Calculations on Li₃AsO₄ (Pmn2₁, No. 31) with r²SCAN yield a calculated band gap of 5.2 eV.